According to r2SCAN molecular dynamics, a recoiling O atom in HfO2 (monoclinic baddeleyite structure with a < b < c and β = 99°, knocked-on atom with 4 bonded Hf neighbours, 192-atom cell, 0 K, initial velocity along [1 0.58 -0.25], 31° from aiming at a bonded neighbour, path missing the O atom 2.8 Å ahead by 1.0 Å, single trajectory after a 35.7 eV recoil) has a number of Hf lattice sites left unoccupied of 0.00, a number of O lattice sites left unoccupied of 1, a number of surviving interstitials, off-site atoms and antisites of 1, a number of atoms relocated to another lattice site of their own species of 1 and a distance between the initial and final positions of the primary knock-on atom (PKA) of 3.2 Å.